* amorphous In-Ga oxide (In:Ga = 3:1), O atom (bonded to 1 In and 2 Ga; 2.63 Å from the defect) at an O vacancy (charge +2; the missing O was bonded to 2 In and 1 Ga; nearest metals Ga at 2.3 Å, In at 2.5 Å, In at 2.5 Å, Ga at 2.6 Å and In at 2.9 Å): DFT-r2SCAN (remark: not checked against measurements; a learned potential made the glass; without the cell's charged background, about 0.2 eV higher per unit of positive charge; with the core hole its sign may differ) initial-state O 1s core-level binding energy shift relative to the O average in the defect-free film 0.64 eV, O 1s binding energy shift without final-state effects, relative to the same atom in the absence of the defect 0.29 eV
* amorphous oxide with a metal composition of In:Ga:Zn = 2:3:1, O atom (neighbours Ga at 1.94 Å (which has 5 O), In at 2.07 Å (6 O), In at 2.16 Å (6 O); 3.02 Å from the defect) at interstitial H (charge -1; as H on metal; nearest metals In at 1.8 Å, Ga at 1.9 Å, In at 2.5 Å, Zn at 2.6 Å and In at 3.2 Å): DFT-r2SCAN (remark: not checked against measurements; a learned potential made the glass; usually not the lowest form at this charge; without the cell's charged background, about 0.2 eV higher per unit of positive charge; with the core hole its sign may differ) initial-state O 1s core-level binding energy shift relative to the O average in the defect-free film -0.51 eV, O 1s binding energy shift without final-state effects, relative to the same atom in the absence of the defect -0.72 eV
* amorphous In-Ga oxide (In:Ga = 2:1), O atom (bonded to 2 In and 1 Ga; 2.94 Å from the defect) at interstitial H (charge -1; as a hydroxyl; nearest metals In at 2.5 Å, In at 2.6 Å, In at 2.7 Å, Ga at 2.8 Å and Ga at 3.1 Å): DFT-r2SCAN (remark: not checked against measurements; a learned potential made the glass; metals trap two of the electrons, and in HSE06 such forms are almost never as stable as charge +1; includes a lasting rearrangement of the glass; without the cell's charged background, about 0.2 eV higher per unit of positive charge; with the core hole its sign may differ) initial-state O 1s core-level binding energy shift relative to the O average in the defect-free film 0.08 eV, O 1s binding energy shift without final-state effects, relative to the same atom in the absence of the defect -0.13 eV
* amorphous In-Zn oxide (In:Zn = 1:5), O atom (bonded to 2 In and 2 Zn; 3.83 Å from the defect) at interstitial H (charge +1; as a hydroxyl; nearest metals Zn at 2.2 Å, Zn at 2.4 Å, Zn at 2.4 Å, Zn at 2.7 Å and In at 2.7 Å): DFT-r2SCAN (remark: not checked against measurements; a learned potential made the glass; includes a lasting rearrangement of the glass; without the cell's charged background, about 0.2 eV higher per unit of positive charge; with the core hole its sign may differ) initial-state O 1s core-level binding energy shift relative to the O average in the defect-free film 0.02 eV, O 1s binding energy shift without final-state effects, relative to the same atom in the absence of the defect 0.43 eV
* In₂O₃ in the amorphous state, O atom (bonded to 3 In; 3.58 Å from the defect) at an O vacancy holding two H (charge 0; as two H on metals; the missing O was bonded to 3 In; nearest metals In at 2.2 Å, In at 2.3 Å, In at 2.4 Å, In at 3.2 Å and In at 3.2 Å): DFT-r2SCAN (remark: not checked against measurements; a learned potential made the glass; with the core hole its sign may differ) initial-state O 1s core-level binding energy shift relative to the O average in the defect-free film -0.49 eV, O 1s binding energy shift without final-state effects, relative to the same atom in the absence of the defect 0.03 eV
* amorphous oxide with a metal composition of In:Ga:Zn = 3:1:2, O atom (bonded to 2 Ga and 1 Zn; 2.68 Å from the defect) at an O vacancy with one H 2.8 Å away (charge -1; as H on metal; the missing O was bonded to 1 In, 1 Ga and 2 Zn; the metals nearest to the vacant site are Ga at 1.5 Å, In at 1.8 Å, Zn at 2.7 Å, Zn at 2.9 Å and Zn at 3.0 Å): DFT-r2SCAN (remark: not checked against measurements; a learned potential made the glass; it may ionize in a larger cell; metals trap two of the electrons, and in HSE06 such forms are almost never as stable as charge +1; without the cell's charged background, about 0.2 eV higher per unit of positive charge; with the core hole its sign may differ) initial-state O 1s core-level binding energy shift relative to the O average in the defect-free film -0.01 eV, O 1s binding energy shift without final-state effects, relative to the same atom in the absence of the defect -0.05 eV
* a-InGaO (In:Ga = 1:1), O atom (bonded to 1 In and 2 Ga; 2.75 Å from the defect) at interstitial H (charge +1; as a hydroxyl; nearest metals Ga at 2.4 Å, Ga at 2.4 Å, In at 2.8 Å, In at 2.9 Å and Ga at 3.0 Å): DFT-r2SCAN (remark: not checked against measurements; a learned potential made the glass; includes a lasting rearrangement of the glass; without the cell's charged background, about 0.2 eV higher per unit of positive charge; with the core hole its sign may differ) initial-state O 1s core-level binding energy shift relative to the O average in the defect-free film 0.13 eV, O 1s binding energy shift without final-state effects, relative to the same atom in the absence of the defect 0.03 eV
* amorphous Ga-Zn oxide (Ga:Zn = 1:2), O atom (bonded to 2 Ga and 1 Zn; to 2 Ga and 2 Zn without the defect; 3.10 Å from the defect) at interstitial H (charge -1; as a hydroxyl; nearest metals Ga at 2.5 Å, Zn at 2.6 Å, Zn at 2.7 Å, Zn at 2.8 Å and Ga at 2.8 Å): DFT-r2SCAN (remark: not checked against measurements; a learned potential made the glass; metals trap two of the electrons, and in HSE06 such forms are almost never as stable as charge +1; without the cell's charged background, about 0.2 eV higher per unit of positive charge; with the core hole its sign may differ) initial-state O 1s core-level binding energy shift relative to the O average in the defect-free film 0.41 eV, O 1s binding energy shift without final-state effects, relative to the same atom in the absence of the defect -0.01 eV